B_1 on clean RuAl(110); transition-state theory on rev-vdW-DF2 (remark: the same calculation in r2SCAN+rVV10 missed its lab check on barriers); site-to-site jump frequency per path along the easiest direction at 25 °C 3.8e-16 s⁻¹; site-to-site jump frequency per path along the easiest direction at 100 °C 2e-10 s⁻¹; site-to-site jump frequency per path along the easiest direction at 250 °C 0.00067 s⁻¹; site-to-site jump frequency per path along the easiest direction at 400 °C 2.8 s⁻¹